## Al₂AsSb in Pm, Cd_{Al} (site 5 of 6), 8.33% Cd
WC results
remark: doubtful
total spin moment ms of the cell: 0.377 μ_B
maximum local spin moment: 0.041 μ_B